DFT (r2SCAN) predicts that Sn6Pt4Sb3Te3 (R3) has an average volume per atom of 27 A^3/atom.
DFT-PBE predicts that CrMnLiF6 (Immm) has a magnetic energy difference ΔE = E_other − EFM (lowest-energy other order) of 7 meV per magnetic atom.
DFT (r2SCAN) predicts that Cu2La2O5 (Pbam) has a highest magnetic moment on any atom of 0.51 Bohr magnetons, a saturation magnetization of 0.00 T and a magnetic energy difference ΔE = E_other − EFM (lowest-energy other order) of -92 meV per magnetic atom.
DFT (r2SCAN) predicts that Be8Ni2LiB (R3m) has an average volume per atom of 8 A^3/atom.
DFT (r2SCAN) gives BeTlCl4 (P-3) a calculated smallest valence-to-conduction band separation at the same k-point of 1.87 eV.
hybrid DFT (HSE06) predicts that Y2LaN3 (I4/mmm) has a calculated band gap of 0.5 eV.
r2SCAN+rVV10 predicts that ThGdTe6 (Amm2) has a calculated band gap of 0.0 eV.
DFT (r2SCAN) predicts that OsMnCaGe2 (I-4m2) has an E_f of -0.4 eV per atom.
r2SCAN+rVV10 gives In2NaCsTe4 (I422) an E_f of -0.8 eV per atom.
DFT-PBE gives Ru3WLu2 (P-3m1) a crystal density of 13.53 g/cm^3, a cohesion energy of 6.41 eV per atom and a DOS at EF of 0.29 per eV per atom.
DFT (r2SCAN) predicts that PbHgF6 (R-3) has an average volume per atom of 16 A^3/atom.
DFT (r2SCAN) predicts that Mn4GeSe2 (I4/mmm) has a crystal density of 4.92 g/cm^3, an E_hull (compound itself excluded from the hull) of 46 meV per atom and a cohesion energy of 3.69 eV per atom.
r2SCAN+rVV10 gives TiAsTe (Immm) a bulk modulus of 93 GPa.
DFT (r2SCAN) gives Gd3InC (Pm-3m) a crystal density of 8.05 g/cm^3, an E_hull (compound itself excluded from the hull) of -108 meV per atom, a cohesion energy of 4.97 eV per atom and a DOS at EF of 0.06 per eV per atom.
mBJ predicts that Zn3LuCsSe5 (R3m) has a calculated mBJ band gap of 2.72 eV.
DFT (r2SCAN) gives FeSi-type ZrSb a magnetization M of 0.0 μB/atom.